Computed values

rev-vdW-DF2 predicts that a neutral W-on-Mo antisite defect in WMoSe2Te2 (P-6m2) (24 atoms per supercell) has a calculated max. energy gap near E_F of 0.650 eV and a calculated highest occupied to lowest unoccupied eigenvalue gap of 0.650 eV.
PBEsol predicts that a substitutional B atom in diamond (carbon) (1 in every 32 substituted) (remark: doubtful) has a total magnetic moment per cell of 0.253 μ_B and a largest on-site spin moment of 0.021 μ_B.
PBEsol gives Pt replacing Fe in FeCo3 (P-6m2) (1 in every 9 substituted) a ΔE_sub of -0.55 eV.
PBE predicts that SnGe (F-43m) has a cell parameter a of 6.214 angstrom, a ρ_calc of 5.297 g/cc, a mean NN distance of 2.691 angstrom and an average bond length from Sn to its 4 closest atoms of 2.691 angstrom.